Computed values

According to transition-state theory on ωB97M-V//r2SCAN+rVV10 with a CCSD(T) cluster correction, the reaction O-H* + O-AlCl2* → (O)2AlCl* + HCl (later ligand exchange; following O-H* + AlCl3 → O-AlCl2* + HCl; the grafted Al is bonded to one O and one OH of the surface) on silanol-terminated SiO2(101) in the α-cristobalite structure, αOH = 4.9 OH/nm² (single silanols only) (1.63 nm² supercell) (remark: r2SCAN+rVV10 missed its lab check on barriers; a lower path may exist; the products lie above the transition state) has a log₁₀ of the first-order rate constant for barrier crossing at 100 °C, in s⁻¹ of -3.1, a log₁₀ of the first-order rate constant for barrier crossing at 200 °C, in s⁻¹ of 0.4, a log₁₀ of the first-order rate constant for barrier crossing at 300 °C, in s⁻¹ of 2.7 and a log₁₀ of the first-order rate constant for barrier crossing at 400 °C, in s⁻¹ of 4.3.
According to transition-state theory on r2SCAN+rVV10, the reaction Si2H5* → SiH* + SiH4(g) (elimination from an adsorbed fragment; the group's SiH3 leaves with one of its own H atoms) at the two atoms of one dimer (Si-Si2H5 and Si-H) on otherwise hydrogen-terminated Si(001) 2x1 surface (2.36 nm² supercell) (remark: not checked against measurements; the products lie above the transition state) has a log₁₀ of the first-order rate constant for barrier crossing at 400 °C, in s⁻¹ of -0.6, a log₁₀ of the first-order rate constant for barrier crossing at 600 °C, in s⁻¹ of 2.6, a log₁₀ of the first-order rate constant for barrier crossing at 800 °C, in s⁻¹ of 4.6 and a log₁₀ of the first-order rate constant for barrier crossing at 1000 °C, in s⁻¹ of 6.0.
At the transition-state theory on HSE06-D3(BJ)//r2SCAN+rVV10 with a CCSD(T) cluster correction level, the reaction GeCl2(g) + Cl* → GeCl3* (insertion in a surface bond) at a surface Ge atom next to Si on chlorine-covered Si(001) with a (2×1) reconstruction (cell area 2.36 nm²) (remark: not checked against measurements) shows a log10 k for the surface reaction of the adsorbed reactant (k in s⁻¹, 800 °C) of 7.8 and a log10 k for the surface reaction of the adsorbed reactant (k in s⁻¹, 1000 °C) of 8.4.